Calculations on the (001) surface plane of tetragonal Na4UO5 (space group I4/m) (9.2 Å film) with r2SCAN+D3(BJ) (remark: doubtful: it includes the strain energy of another functional's geometry) yield a surface energy γ of 0.8 J m⁻². Calculations on rhombohedral Mg3ZnSi2O8 (space group R-3m) with HSE yield a calculated width of the largest electronic gap close to EF of 5.747 eV and a calculated energy gap between occupied and unoccupied states of 5.747 eV. Calculations on triclinic In6AsSb5 (space group P-1) with r²SCAN yield a D(E) averaged from about 0.4 eV below to about 0.4 eV above EF of 0.525 states/eV per atom. With DD-r2SCANH, we obtain for a neutral Ag vacancy (3-fold site) in Ag3PtF7 (space group Cm) (33-atom cell) a calculated width of the largest electronic gap close to EF of 2.659 eV, a calculated energy gap between occupied and unoccupied states of 1.598 eV, a total spin moment ms of the cell of 1 Bohr magnetons and a maximum site-projected spin moment of 0.485 Bohr magnetons.